{"formula": "antipolar ZrO2 (orthorhombic, Pbca, No. 61) with cation-site occupancies of 12.5% Gd and 6.25% Ce and a compensating O-site vacancy fraction of 3.12%", "case": "σ = 0, single SQS configuration, Zr26Gd4Ce2O62", "xc": "r2SCAN+rVV10", "remark": "not checked against measurements; the antipolar phase is strongly distorted", "minimum pseudocubic lattice parameter [Å]": 5.126, "intermediate pseudocubic lattice parameter [Å]": 5.180, "longest pseudocubic lattice parameter [Å]": 5.262}
{"formula": "gaseous ZrI3", "case": "10 Pa diluted in 100 Pa N2", "xc": "unimolecular rate theory on CCSD(T)//PBE0-D3(BJ)", "remark": "the same calculation in ωB97M-V missed its lab check on main-group rates; a ground state's spin is unsure", "log10 of an upper bound on the summed rates of all one-step unimolecular decomposition channels in s⁻¹ at 100 °C": -36.2, "log10 of an upper bound on the summed rates of all one-step unimolecular decomposition channels in s⁻¹ at 200 °C": -25.9, "log10 of an upper bound on the summed rates of all one-step unimolecular decomposition channels in s⁻¹ at 300 °C": -19.3, "log10 of an upper bound on the summed rates of all one-step unimolecular decomposition channels in s⁻¹ at 400 °C": -14.7}